[PBEsol on HSE06 geometries] Si (elemental silicon), substitutional Sn atom paired with interstitial Si, charge +1, spin 1/2, about Cs symmetry, nucleus: Si with 3 Si at 2.33 to 2.34 Å and 1 Sn at 2.53 Å, 4.7 Å from the atom with the most spin (remark: this charge is never the stable one; the isotropic part lacks core polarization): isotropic ²⁹Si hyperfine coupling a = -34.3 MHz, axial ²⁹Si hyperfine coupling b (A∥ = a + 2b) = -1.38 MHz